Simulation summary

- alpha-MoB2 (P6/mmm): rSCAN density of states within about 0.4 eV of the Fermi energy 0.465 states/eV per atom
- Hf4CN3 (R-3m), (11-20) surface, 6.4 Å film: r²SCAN density of states within about 0.2 eV of the Fermi energy 0.412 states/eV per atom